DFT results

Compound, Space group, Functional, Drude plasma frequency [eV], Fermi velocity v_F (rms) [×10⁵ m/s], λ × ρ_0 [×10⁻¹⁶ Ω m²], min. plasma freq. [eV], ħω_p (max) [eV], Resistivity–mean free path product along the best axis [×10⁻¹⁶ Ω m²]
Ti2Ni9Ge, P4/mmm, r2SCAN, 1.85, 2.72, 42.9, 1.29, 2.08, 33.9
MoCr2, Cmcm, r2SCAN, 4.16, 5.71, 16.9, 3.24, 4.59, 13.7